compound; case; method; remark; result
amorphous Ta2O5 with 4.7 OH/nm²; "reaction O-Zr(C5H5)(NMe2)2* + H2O → O-Zr(C5H5)(NMe2)(OH)* + HNMe2 (co-reactant's ligand exchange; following O-H* + ZrCp(NMe2)3 → O-Zr(C5H5)(NMe2)2* + HNMe2; the grafted Zr is bonded to one O of the surface; one surface proton has also moved), 1.27 nm² cell"; RPBE//r2SCAN+rVV10; "r2SCAN+rVV10 missed its lab check on barriers; a barrierless path may exist; a lower path may exist; one patch of a glass that a learned potential made; other bonds change too; the starting surface has a lower form"; "backward barrier from the adsorbed products 1.37 eV; Ea,overall incl. desorption (largest energy increase from any state to a later one) 1.09 eV"
cleavage of free VCl3(NiPr2)⁺ into VCl2(NiPr2) and Cl with the charge retained on the Cl fragment; -; ωB97M-V//ωB97X-D3(BJ); "not checked against measurements; the double hybrid and the other functionals disagree; the ion is at best metastable"; 0 K dissociation energy 7.79 eV
tetragonal W2N of β-Mo2N type, bare (001) surface; ordered monolayer of the thiol C10H5F17S (R-SH → RS* + ½ H2, R = 1H,1H,2H,2H-perfluorodecyl), 3.64 molecules per nm², 2 per cell; optB88-vdW on rev-vdW-DF2 geometries; "this kind of calculation missed its lab check; such changes were mostly too negative; noisy by about 0.05 eV"; work function shift ΔΦ on coating 0.21 eV
initially bare Ru(0001), then modified (added O: 1.3 per nm²); recoil ejection of RuO from the surface, kick along the outward normal to the group RuO as a whole with ligands that it shared with its neighbours, which has 9 Ru-Ru and 2 O-Ru bonds to the surface and whose Ru lies 1.09 Å below the highest atom, 0.76 nm² cell at 0 K, one trajectory after a recoil of 10.3 eV, the departing fragment being the kicked atoms with any ligands that hung on them, less any that have broken away; r2SCAN molecular dynamics; -; fragment rise at 167.72 fs 3.50 Å